First-principles data

crystal, symmetry, case, observed, method, remark, result
RbICl, Cmcm, -, -, PBEsol+D3(BJ), doubtful: it includes the strain energy of another functional's geometry, "E_mix (ref. RbCl2 and RbI2, both I4/mmm) -7.079 meV/atom"
paramontroseite vanadium(IV) oxide (100) surface, -, 4.6 Å thick film, VO2 (P21/c): work function = 4.81 eV, WC, -, WF 5.4 eV